Calculated properties

We ran r2SCAN+rVV10 on the band of the scissor of CH2 bonded to two C (mixed with the antisymmetric deformation of CH3 bonded to C; one mode per cell) at the reacting site after the step O-H* + O-Si(nPr)Cl2* → (O)2Si(nPr)Cl* + HCl (earlier: Si(nPr)Cl3 binds at O-H and loses Cl as HCl) on amorphous SiO2 with 4.1 OH per nm² (1.5 nm² cell) (remark: such values missed their lab check in r2SCAN+rVV10; one small patch, and a learned potential made the glass; the product may have lower forms) and found that its harm. freq. is 1479 cm-1.